DFT results

wurtzite GaN (space group P63mc), Sn on Ga's site next to a vacancy of Ga, charge +1, spin 3/2, about Cs symmetry, nucleus: Ga with 4 N at 1.92 to 1.95 Å, 3.91 Å from the atom with the most spin, mean of 2 alike | DD-PBE0 on HSE06 geometries (remark: the ground state is unsure) | ⁶⁹Ga nuclear quadrupole coupling eQV_zz/h -14.1 MHz | Voronoi atomic spin population ρ -0.004 electrons